Calculated properties

Y2GaSi2(1 0 0) slab (Immm), 8.0 Å thin film by PBEsol -> work function φ 3.65 eV
Hf5NbN6 (P-6m2), substitutional O on the N site (site 3 of 3), 1 out of 24 by HSE06 -> electronic DOS in a window of about ±0.4 eV centered on the Fermi energy 0.205 states/eV per atom